Calculated properties

## single Au atom inserted into an amorphous SiN:H network with 20 at.% H, charge +3, Fermi level at mid-gap, mean over cells' lowest sites
HSE06 on r2SCAN geometries results
remark: not checked against measurements; the glass is a bond-switching model; the guest binds to a flaw of the glass in some cells
solution energy (against a free Au atom): 2.50 eV

## HfO<sub>2</sub>:Ca (Pca2₁, 6.25% cation-site substitution, 3.12% of O sites vacant for charge balance), clamped to the polar phase's (001) plane at -2% biaxial strain, in its own lowest orientation, one quasi-random Hf30Ca2O62 cell
r2SCAN+rVV10 results
remark: not checked against measurements
energy relative to the polar Pca21 film: -25.2 meV per formula unit

## (110) MgF<sub>2</sub>, ligand transfer F* + AlCl(CH3)2 → CH3* + AlFCl(CH3), which hands CH3 to a top Mg atom (originally bonded to 5 F; already with 1 CH3 in place of as many F), 1.58 nm² cell
ωB97M-V//r2SCAN+rVV10 results
remark: not checked against measurements
adsorption energy before reaction (negative if bound): -1.93 eV

## CH<sub>3</sub>CHCHCH<sub>2</sub>* dissociation to CH<sub>2</sub>CHCHCH<sub>2</sub>* + H* at the (100) surface of iridium
r2SCAN+rVV10//rev-vdW-DF2 results
remark: not checked against measurements
reaction energy (each species adsorbed separately): -0.76 eV

## amorphous In-Ga-Zn oxide (In:Ga:Zn = 2:3:1), O atom (bonded to 3 Ga; 2.86 Å from the defect) at an O vacancy holding one H (charge -1; as H on metal; the missing O was bonded to 1 In and 2 Ga; nearest metals Ga at 1.7 Å, In at 1.8 Å, Ga at 2.1 Å, Ga at 3.0 Å and Ga at 3.5 Å)
HSE06 on r2SCAN geometries results
remark: such values missed their lab check; a learned potential made the glass; the structure isn't a minimum in HSE06; metals trap two of the electrons, and in HSE06 such forms are almost never as stable as charge +1; includes a lasting rearrangement of the glass
quadrupole coupling C_Q of ¹⁷O: 5.55 MHz

## reaction Me-amd* → CH3CNCH3* + CH3N* on Co/Si-terminated CoSi2(110), Me-amd: N,N'-dimethylacetamidinate
r2SCAN+rVV10//rev-vdW-DF2 results
remark: not checked against measurements
reaction energy (each species adsorbed separately): -0.71 eV

## out-diffusion of O at the C54-TiSi<sub>2</sub>(131) surface terminated by both Si and Ti, axes a < b < c, 1.4 O atoms/nm², from its most stable site up to 2.15 Å deep to that on the surface
BEEF-vdW + harmonic transition-state theory on rescaled rev-vdW-DF2 geometries and vibrations results
remark: not checked against measurements; run without spin, though it may be magnetic
log10 of the rate constant in s⁻¹ (200 °C): 12.0
log10 of the rate constant in s⁻¹ (300 °C): 12.2
log10 of the rate constant in s⁻¹ (400 °C): 12.3

## aqueous conversion of [Hf(C6H5O)(OH)(H2O)6]²⁺ (dodecahedral, singlet, ligand bound by 1 phenolic O) to [Hf(C6H5O)(OH)(H2O)4]²⁺ (octahedral, singlet, ligand bound by 1 phenolic O), balanced by liquid water; ligand, in any protonation state: phenolate
r2SCAN-D4/SMD//B3LYP-D4 with no outer waters results
remark: not checked against measurements
standard Gibbs energy change at 25 °C: 4.1 kJ/mol

## 4H-SiC, vacancy–phosphorus defect pair (VC–PC), on the hexagonal site of C and the hexagonal site of C, net spin 1 μB at charge 0 and 0 μB at charge -1
DD-r2SCAN results
remark: one charge is never the lowest (negative U); the carrier changes its orbital on the way; such barriers missed their lab check, and real ones can be far lower
classical capture barrier from the configuration-coordinate curves (electron capture at charge 0): 0.14 eV
Marcus capture barrier (electron capture at charge 0): 0.09 eV
Marcus capture barrier (hole capture at charge -1): 0.96 eV

## amorphous In-Ga oxide (In:Ga = 1:2), O atom (bonded to 2 In and 1 Ga; 3.44 Å from the defect) at an O vacancy holding one H (charge -1; as H on metal; the missing O was bonded to 2 In and 1 Ga; nearest metals In at 1.9 Å, In at 1.9 Å, Ga at 1.9 Å, In at 3.3 Å and Ga at 3.5 Å)
DFT (r2SCAN) results
remark: such values missed their lab check; a learned potential made the glass; metals trap two of the electrons, and in HSE06 such forms are almost never as stable as charge +1
quadrupole coupling C_Q of ¹⁷O: 5.56 MHz
field-gradient asymmetry η: 0.18

## zinc-blende InP (F-43m), Be on In's site next to N on P's site, charge +2, Cs symmetry, local vibrational mode: the 8th highest of 9 found about its light atoms, in a phonon gap
DFT (r2SCAN) results
remark: its lab check passed, but had no case like this
harmonic wavenumber: 209 cm-1
harmonic wavenumber (¹⁵N in place of ¹⁴N at the defect's N): 207 cm-1

## (100) HfF<sub>4</sub>, reaction Hf* + 4 F* + 2 CH3CN(g) → Hf vacancy + HfF4(CH3CN)2(g) at a top Hf atom (originally bonded to 6 F), 1.52 nm² cell
r2SCAN+rVV10 results
remark: not checked against measurements
overall reaction energy per atom removed: 2.25 eV

## low quartz (SiO<sub>2</sub>), phosphorus–carbon defect pair (PSi–CO), net spin 0 μB at charge +3 and 1 μB at charge +2
HISS results
remark: one charge is never the lowest (negative U); the pair isn't bound at some charges; an unsure charge correction; this method missed its lab check
transition level above valence band (+3/+2): 1.95 eV
transition level below conduction band (+3/+2): 7.03 eV

## H-covered 2×2 GaP(001) surface, neutral Ge atom on Ga's site, one H on each dimer, 1.18 nm² cell
HSE06-D3(BJ)//r2SCAN+rVV10 results
remark: r2SCAN+rVV10 missed its lab check
segregation energy from the tenth atomic layer to the second atomic layer (negative if favourable): -0.48 eV
segregation energy from the tenth atomic layer to the fourth atomic layer (negative if favourable): -0.10 eV
segregation energy from the tenth atomic layer to the sixth atomic layer (negative if favourable): -0.04 eV
segregation energy from the tenth atomic layer to the eighth atomic layer (negative if favourable): -0.03 eV

## amorphous Ga-Zn mixed oxide with a molar Ga-to-Zn ratio of 2:1, O atom (neighbours Ga at 1.83 Å (which has 4 O), Ga at 1.88 Å (4 O), Zn at 2.06 Å (4 O); 2.06 Å from the defect) at an O vacancy (charge +2; the missing O was bonded to 3 Ga; nearest metals Ga at 2.1 Å, Ga at 2.1 Å, Ga at 2.6 Å, Ga at 2.8 Å and Zn at 2.9 Å)
HSE06 ΔSCF on r2SCAN geometries results
remark: not checked against measurements; a learned potential made the glass; without the cell's charged background, about 0.2 eV higher per unit of positive charge
core-level O 1s binding-energy shift (relative to its element's mean in the defect-free film): 0.40 eV

## bare Mo(110), band of the umbrella of CH3 bonded to C (mixed with the antisymmetric deformation of CH3 bonded to C; the lower in wavenumber of 2 such; one mode per cell) at the reacting site before the step Et* → CH2=CH2* + H* (earlier: Et is adsorbed alone), 1.1 nm² cell
DFT (PBEsol) results
remark: not checked against measurements
infrared intensity (per cell, field normal to the surface): 6.4 km/mol

## amorphous InGaZnO4 with 6.9 OH per nm², band of the Ga-O stretch of OH bonded to Ga (the lower in wavenumber of 2 such; one mode per cell) at the reacting site before the step O-H* + TiCl4 → O-TiCl3* + HCl, 1.2 nm² cell
DFT (PBEsol) results
remark: one small patch, and a learned potential made the glass
mean length of the stretching bonds: 1.829 Å

## HfZrO4 (Pc), Ga on Hf's site next to Ta on Hf's site, polar orthorhombic phase, Hf and Zr in alternate (001) planes, charge -1, spin 1/2, about C1 symmetry, nucleus: Zr with 7 O at 2.03 to 2.29 Å, 3.44 Å from the atom with the most spin
hybrid DFT (HSE06) results
remark: hardly checked against measurements for such a metal; the isotropic part lacks core polarization
axial ⁹¹Zr hyperfine coupling b (A∥ = a + 2b): -0.48 MHz

## rutile SnO<sub>2</sub>(110) covered by 4.7 terminal F and 4.7 bridging F atoms per nm², etch step *SnF2 + *O + HF(g) + HF(g) → *SnF2-F + *O-H + HF(g) (HF splitting its H-F bond over SnF2 and O, with a second HF as the proton's relay), at a site with one Sn that starts bonded to O at 2.02, O at 2.02, O at 2.03, O at 2.03, F at 2.08 and F at 2.08 Å, 1.29 nm² cell
r2SCAN+rVV10 results
remark: not checked against measurements; sensitive to the slab's thickness
activation barrier (from the adsorbed state): 1.17 eV
transition-state energy (relative to the separated reactants): 0.19 eV
reverse barrier (from the adsorbed products): 0.03 eV
overall barrier (largest rise from any state to a later one, desorption included): 1.86 eV

## interstitially incorporated Zn in amorphous Ta<sub>3</sub>N<sub>5</sub>, charge +2, mean over cells
DFT (r2SCAN) results
remark: not checked against measurements; a learned potential made the glass; a lower path may be missing
barrier to migrate 10 Å from its lowest site: 2.90 eV

## interstitial O near the interface of amorphous HfO2 on amorphous InGa3Zn2O8, 0.4 Å into the amorphous InGa3Zn2O8 from interface 2, bonded to 1 Ga + 1 Hf + 1 O at charge 0, bonded to 1 Ga + 2 Hf + 1 Zn at charge -2
TASK results
remark: one site in one model; shallow levels aren't counted
stable charge with the Fermi level at the VBM of amorphous InGa3Zn2O8: 0.00 e
stable charge with the Fermi level at the CBM of amorphous InGa3Zn2O8: -2 e

## amorphous HfO2 on amorphous In3GaZn2O8, O atom (bonded to 3 Hf at 2.06 to 2.18 Å; 2.5 Å from the defect's centre; 0.8 Å into the amorphous HfO2 from the interface) at N on O's site with added H (charge 0; 0.9 Å into the amorphous In3GaZn2O8 from the interface) in a stack
r2SCAN ΔSCF on HSE06 geometries results
remark: atoms' shifts narrowly missed their lab check; one small model of the interface
core-level O 1s binding-energy shift (relative to the mean line inside the amorphous HfO2 without the defect): 0.07 eV

## Ru(0001), with a quarter layer of O in hcp hollows (2×2), surface Ru atom (bonded to 9 Ru, and to Cl and W of the adsorbate; 1.1 Å below the adsorbate-free surface's top heavy atom) beside reacted WCl6 (split into Cl4W (on O and Ru) and 2 × Cl (on Ru)), coverage 0.99 per nm²
r2SCAN+rVV10 results
remark: other products may be lower
shortest bond length Ru-Ru: 2.65 Å
longest bond length Ru-Ru: 2.75 Å
bond length Ru-Cl (to the adsorbate): 2.41 Å
bond length Ru-W (to the adsorbate): 2.84 Å

## SiH<sub>2</sub>I<sub>2</sub>* dissociation to SiH<sub>2</sub>I* + I* on the (112) face of Si-terminated tetragonal MoSi<sub>2</sub> carrying 1.8 C<sub>6</sub>H<sub>6</sub> per nm², 1.65 nm² cell
RPBE//rev-vdW-DF2 results
remark: the clean surface's cell may differ in width
energy of the transition state less that on the clean surface, both relative to the gas: 0.29 eV

## bare TiN(100), C atom (in C4H10Ga; bonded to 3 H and C; one of 2 alike) of the adsorbed product of the step GaEt3 → GaEt2* + Et*, coverage 0.86 per nm²
r2SCAN+rVV10 results
remark: the product may have lower forms
bond length C-H: 1.09 Å
bond length C-C: 1.53 Å
height above the adsorbate-free surface's top heavy atom: 4.4 Å

## a-Al<sub>2</sub>O<sub>3</sub> (7.2 OH/nm²), O atom (in a molecule with no bond to the surface; bonded to C; one of 3 alike) of intact adsorbed tricarbonyl(2,3-dimethylbutadiene)ruthenium, coverage 0.90 per nm²
r2SCAN ΔSCF on r2SCAN+rVV10 geometries results
remark: its lab check passed, but had no case like this; one small patch, and a learned potential made the glass; the surface is metastable, as it has a lower form
core-level O 1s binding energy (from the vacuum level of the adsorbate-free surface, calibrated to one measured line): 539.02 eV
core-level O 1s binding-energy shift (relative to the substrate's own line): 2.98 eV
initial-state part of the O 1s shift (relative to the substrate's own line): 3.08 eV
final-state (screening) part of the O 1s shift (relative to the substrate's own line): -0.10 eV

## β-Si<sub>3</sub>N<sub>4</sub> (0001) with surface densities of 6.0 nm⁻² for OH and 6.0 nm⁻² for NH, C atom (in C8H25N4Zr; bonded to 3 H and N; one of 8 alike) of reacted Zr(NMe2)4 (turned into C8H25N4Zr (with H from the slab, on O)), coverage 0.67 per nm²
HSE06 ΔSCF on r2SCAN+rVV10 geometries results
remark: its lab check passed, but had no case like this; the surface is metastable, as it has a lower form; other products may be lower
core-level C 1s binding energy (from the vacuum level of the adsorbate-free surface, calibrated to one measured line): 291.05 eV

## wurtzite GaN, fluorine–manganese defect pair (F<sub>i</sub>–Mn<sub>Ga</sub>), charge 0, spin 3/2, about Cs symmetry, nucleus: F with 1 Mn at 1.82 Å and 2 Ga at 2.04 Å, part of the defect, 1.82 Å from the atom with the most spin
r2SCAN on HSE06 geometries results
remark: in a test radical the isotropic part was over 25% off the all-electron value
isotropic ¹⁹F hyperfine coupling a: 16.6 MHz
axial ¹⁹F hyperfine coupling b (A∥ = a + 2b): -7.80 MHz

## TiO<sub>2</sub> (No. 141), anatase structure, in shear on (010) along [100], other stresses relaxed
DFT (r2SCAN) results
shear modulus (at small strain): 65 GPa

## reaction NiCp2* → Ni(cyclo[CCHCHCHCH])(Cp)* + H* on Ni/Si-terminated NiSi(111) precovered with 3.9 I per nm², 1.54 nm² cell
rev-vdW-DF2 results
C-H distance in the transition state (breaking bond): 1.54 Å
magnitude of the transition state's imaginary frequency (rigid slab): 787 cm-1
net Bader charge on the adsorbate in the transition state: -0.58 e
zero-point correction to the forward barrier: -0.19 eV

## elementary step Si<sub>2</sub>H<sub>6</sub>(ads) + I(ads) → SiH<sub>3</sub>SiH<sub>2</sub>(ads) + HI(ads) on Si-terminated Mo<sub>3</sub>Si(110) at a precoverage of 5.9 I nm⁻², 1.35 nm² cell
RPBE//rev-vdW-DF2 results
remark: the barrier may be too high, as the path starts above the reactants' lowest state; the layer rearranges into a higher form than its reference, and a lower one may exist; it binds differently on the clean surface
energy of the transition state less that on the clean surface, both relative to the gas: 3.04 eV

## zero-bias junction of w-Al<sub>0.86</sub>B<sub>0.14</sub>N(0001) with N-terminated NbN(111) on both sides, 8 cation planes thick, ordered alloy with zigzag chains of the rarer cation, rock-salt NbN strained to fit the film, single domain
LDA on r2SCAN+rVV10 geometries results
remark: the same calculation in HSE06 missed its lab check; an electrode reconstructed; an interface reacted
electron barrier (interface that the polarization points away from): 3.15 eV
electron barrier (interface that the polarization points toward): 2.20 eV
hole barrier (interface that the polarization points away from): 0.94 eV
hole barrier (interface that the polarization points toward): 1.89 eV